Computed values

According to r2SCAN, NaBa4Y2B8O18Cl3 (space group P4_2nm) has a calculated density of 3.79 g/cm^3 and an atomisation energy per atom of 6.32 eV atom⁻¹.
At the optB86b-vdW level, CsLaCuTe3 (space group Cmcm) shows a calculated density of 5.44 g/cm^3, a ΔE vs. competing phases of 89 meV per atom and a Fermi-level density of states of 0.89 per eV per atom.
At the r2SCAN level, SrCuBS4 (space group I4/mcm) shows a calculated density of 3.10 g/cm^3 and an atomisation energy per atom of 4.36 eV atom⁻¹.
According to r2SCAN+rVV10, GaAlSi2As2 (space group Pmn2_1) has a calculated density of 3.86 g/cm^3, a ΔE vs. competing phases of 23 meV per atom and an atomisation energy per atom of 4.08 eV atom⁻¹.
At the r2SCAN+rVV10 level, Rb2BaSnTe4 (space group P2_1/c) shows a calculated density of 4.66 g/cm^3, a ΔE vs. competing phases of 7 meV per atom and an atomisation energy per atom of 3.33 eV atom⁻¹.
According to r2SCAN+U, tungstic oxide (space group Fd-3m) has a calculated density of 5.72 g/cm^3 and a ΔE vs. competing phases of 46 meV per atom. Experiment gives WO3 (P21/c) a density of 7.27 g/cm³.
According to r2SCAN+U, NbVO4 (space group P-421m) has a calculated density of 5.19 g/cm^3 and a ΔE vs. competing phases of -38 meV per atom.
According to r2SCAN+rVV10, MgAs2 (space group Pna2_1) has a calculated density of 3.62 g/cm^3 and an atomisation energy per atom of 3.01 eV atom⁻¹.